Calculated properties

At the r2SCAN level, LiSrGe2 (Pnma, no. 62) shows a N_4d(E_F) of Sr in states/(eV·Sr atom) of 0.28, a N_4s(E_F) of Ge in states/(eV·Ge atom) of 0.008 and a N_4p(E_F) of Ge in states/(eV·Ge atom) of 0.33.